MgIn2 intermetallic in I4/mmm, Cd_Mg, 1 of 9 replaced by GGA-PBEsol -> a-axis length 3.303 Å, unit-cell parameter c 13.00 Å, ⟨d⟩ from the doped site to its 12 NNs 3.199 Å, relative variation of the volume per atom 0.198 %